Simulation summary

Formula & Symmetry & System & Theory & Remark & Energy of formation [eV/atom] \\
\hline
(Sb$_{x}$In$_{1-x}$)$_{2}$S$_{3}$ (x = 0.9375) & Pnma, no. 62 & randomly mixed alloy & r2SCAN+rVV10 & - & -0.33 \\
Mn0.5Zr0.5Pt3 & Pm-3m & random alloy & DFT (r2SCAN) & - & -0.82 \\
AsFe$_{2}$LaN & Cmcm, no. 63 & - & DFT (r2SCAN) & - & -0.80 \\
Ti$_{2.25}$Fe$_{0.75}$AlC & Pm$\bar{3}$m, no. 221 & randomly mixed alloy & DFT (r2SCAN) & - & -0.47 \\
Zr$_{1-x}$Hf$_{x}$ (x = 0.75) & P6$_{3}$/mmc, no. 194 & randomly mixed alloy & DFT (r2SCAN) & - & 0.01 \\
AgFe2Mo3O12 & P-1 & - & r2SCAN+U & - & -1.73 \\
CaYNi2 & R3m & - & r2SCAN+rVV10 & - & -0.18 \\
(V$_{x}$Ga$_{1-x}$)$_{2}$O$_{3}$ (x = 0.875) & C2/c, no. 15 & randomly mixed alloy & r2SCAN+U & - & -2.46 \\
Cd$_{x}$Pb$_{1-x}$Te (x = 0.939) & F$\bar{4}$3m, no. 216 & randomly mixed alloy & r2SCAN+rVV10 & - & -0.49 \\
Sn0.857Pt0.143Se2 & P-3m1 & random alloy & r2SCAN+rVV10 & - & -0.45 \\
CaNiO$_{7}$P$_{2}$ & P$\bar{1}$, no. 2 & - & r2SCAN+U & - & -2.60 \\
AsS$_{4}$Y & P$\bar{1}$, no. 2 & - & r2SCAN+rVV10 & - & -1.02 \\
Mn$_{x}$In$_{1-x}$Pd$_{3}$ (x = 0.75) & I4/mmm, no. 139 & randomly mixed alloy & DFT (r2SCAN) & - & -0.39 \\
Ge$_{x}$Ir$_{1-x}$O$_{2}$ (x = 0.75) & P4$_{2}$/mnm, no. 136 & randomly mixed alloy & DFT (r2SCAN) & Its Ir was calculated without spin, though such an ion may have a moment. In our three tests the state with spin was the lower, so these values may be a wrong state's & -1.56 \\
CuIn$_{x}$B$_{1-x}$S$_{2}$ (x = 0.5) & I$\bar{4}$2d, no. 122 & randomly mixed alloy & DFT (r2SCAN) & - & -0.47 \\
SrZr$_{x}$Sn$_{1-x}$O$_{3}$ (x = 0.25) & I4/mcm, no. 140 & randomly mixed alloy & DFT (r2SCAN) & The cell didn't keep the structure that is given, since the atoms of one kind of site moved 0.32 Å together, so its values are those of a distorted form & -2.76 \\